{"compound": "Hf5SSe9", "space_group": "P3m1", "system": "neutral O interstitial, 45-atom cell", "method": "HSE06+D3(BJ)", "calculated max. energy gap near E_F [eV]": 0.860, "calculated highest occupied to lowest unoccupied eigenvalue gap [eV]": 0.860}